First-principles data

formula & symmetry & method & remark & result \\
\hline
Sc2PC & R-3m & r2SCAN & - & density 3.547 g/cm³; mean nearest-neighbour (NN) spacing 2.417 Å; a-axis length 3.369 Å; lattice parameter c 18.98 Å; mean C-site bond distance (CN = 6) 2.313 Å \\
Ba5SrS2Se4 & C2/m & r2SCAN+D4 & doubtful: it includes the strain energy of another functional's geometry & ΔHf -2.4 eV atom⁻¹ \\